DFT results

At the r²SCAN with semicore states level, an O atom (bonded to 2 Ga and 1 Zn at 1.83 to 2.17 Å) in non-crystalline In–Ga–Zn oxide with [In]:[Ga]:[Zn] = 1:3:2 (pristine, quenched model 2) (remark: such values missed their lab check; a learned potential made the glass) shows a C_Q (e²qQ/h) of ¹⁷O of 4.18 MHz.
At the HSE06 on r²SCAN geometries level, an O atom (bonded to 1 In and 3 Zn; 2.87 Å from the defect) at interstitial H (charge -1; as H on metal; nearest metals Zn at 1.6 Å, Zn at 1.8 Å, Zn at 1.8 Å, Zn at 2.5 Å and Zn at 3.3 Å) in a-InZnO (In:Zn = 1:3) (remark: such values missed their lab check; a learned potential made the glass; usually not the lowest form at this charge) shows a C_Q (e²qQ/h) of ¹⁷O of 3.35 MHz.